Calculated properties

monolayer of MoS2, then modified (S replaced by 2 O: 5.7 per nm²), recoil ejection of SO3 from the surface, kick along the outward normal to the group SO3 as a whole with ligands that it shared with its neighbours, which has 1 S-O and 1 O-Mo bonds to the surface and whose S lies 0.71 Å below the highest atom, 1.40 nm² cell at 0 K | r²SCAN | avg. Bader charge (bonded O neighbors, pre-kick): -1.20 e
NH3(ads) → NH2(ads) + H(ads) on acetylacetonate-covered Ir(211) (1.6 ligands/nm²), 1.82 nm² cell, acac: acetylacetonate | optB88-vdW//rev-vdW-DF2 (remark: the same calculation in rev-vdW-DF2 missed its lab check on clean surfaces' barriers; the layer has a lower arrangement that the search missed; counts from the reactant's rearranged layer; the search may have missed a lower arrangement of the layer; the clean surface's cell may differ in width) | change in apparent activation energy relative to the clean surface, both measured from the gas phase: 0.22 eV
rhombohedral lanthanum aluminium oxide (space group R-3c), migration of the Cl_O–V_O pair, path: the lowest for long-range travel, charge +3 | GGA-PBEsol (remark: the pair may not be bound; an unconfirmed saddle; not checked against measurements) | migration energy barrier: 1.02 eV
diffusion of Hf along the fcc Rh Σ5 (310)[001] symmetric tilt GB | RPBE (remark: the same calculation in r2SCAN missed its lab check) | segregation energy referenced to the solute's lowest-energy site in bulk Rh (negative values favor segregation): -0.65 eV
initially bare Ru(10-10), after adsorbing 4.4 I per nm², 0.92 nm² cell | r²SCAN+rVV10 (remark: r2SCAN+rVV10's magnetism here may be an artefact) | mean Bader charge of added I bonded to 2 Ru: -0.22 e | mean I-Ru bond length for added I bonded to 2 Ru: 2.665 Å
vdW heterobilayer (top layer MgBr2, bottom layer HfSe2, 0° twist, AbC BcA stacking), site order bottom to top, uppercase = anion, coherently strained layers | rev-vdW-DF2 (remark: not checked against measurements; sensitive to the choice of valence shells) | ΔE relative to AbC AbC stacking: 10.97 meV per unit cell | interlayer distance between facing atomic planes: 3.259 Å
short-circuited Ru(0001)/HfO2(111)/Ru(0001) capacitor with a polar Pca2_1 film, 6 cation planes thick, hcp Ru strained to fit the film, abrupt single-domain model, polarization counted from cubic fluorite, with 1/2 H added for each outermost cation at its top interface, polarized away from the top interface | r²SCAN+rVV10 (remark: not checked against measurements) | polarisation perpendicular to the film for its central atomic structure at E = 0, relative to Fm-3m fluorite: 33.0 μC/cm² | electric displacement field (D) at the film midplane: 33.3 μC/cm² | ε_zz at the film center (relative to bulk at the same in-plane lattice): 0.1 % | mean bulk cation–anion polar displacement along the out-of-plane direction: 0.17 Å
zinc- and zirconium-codoped wurtzite GaN, with 8.33% and 8.33% of cation sites occupied, respectively, (0001) epitaxial film, +2% biaxial strain, alloy modeled by one Ga40Zn4Zr4N48 SQS, polarization reversal of 48 formula units along the lowest path found without constraints | HSE06 on r²SCAN+rVV10 geometries (remark: not checked against measurements) | ferroelectric switching energy barrier: 89.5 meV per formula unit
amorphous Ga-Zn oxide (Ga:Zn = 5:1), H that isn't a hydroxyl's at interstitial H (charge 0; with a neutral H atom or a hole on O) | r²SCAN (remark: a learned potential made the glass; such forms are almost never the stable ones) | mean ¹H A_iso over 6 sites: 1154 MHz | isotropic part of the hydrogen-1 hyperfine tensor (lowest of 6 sites): 1068 MHz | ¹H isotropic hyperfine parameter (upper end of the range over 6 sites): 1252 MHz | 1σ spread in A_iso(¹H) across 6 sites: 62 MHz
Pd-doped Mo(100) (one substitutional Pd in the topmost layer) | rev-vdW-DF2 (remark: this method missed its lab check on pure metals) | E_f(Pd_Mo) with respect to solid Pd and Mo: -1.28 eV | energy of segregation from the corresponding site 4.6 Å deep to this site (negative if favorable): -2.06 eV
bare zinc-blende ZnS(110), surface Zn atom (bonded to 3 S, and to Cl of the adsorbate; level with the adsorbate-free surface's top heavy atom) beside reacted SiCl4 (split into Cl3Si (on S and Zn) and Cl (on Zn)), coverage 0.82 × 10¹⁴ cm⁻² | PBEsol ΔSCF on r²SCAN+rVV10 geometries (remark: its lab check passed, but had no case like this; other products may be lower) | ΔBE(Zn 2p3/2) vs. the substrate peak: 0.00 eV
low-quartz SiO2(0001) with 2.8 HF per nm² in addition to 9.7 geminal silanols per nm², one impact of a neutral 25 eV Ar atom, normal incidence, aimed 0.1 Å from the highest Si atom, on a line passing 1.57 Å from H 1.6 Å above the top and 1.78 Å from O 1.6 Å above the top, slab at 0 K, depth measured below the host's highest atom, negative above it | r²SCAN molecular dynamics (remark: one trajectory, not a mean) | depth z of the projectile 1.2 fs into the simulation: -4.47 Å | depth z of the projectile 7.1 fs into the simulation: -3.82 Å | depth z of the projectile 13 fs into the simulation: -3.17 Å | depth z of the projectile 19 fs into the simulation: -2.53 Å | depth z of the projectile 25.2 fs into the simulation: -1.91 Å | depth z of the projectile 31.6 fs into the simulation: -1.30 Å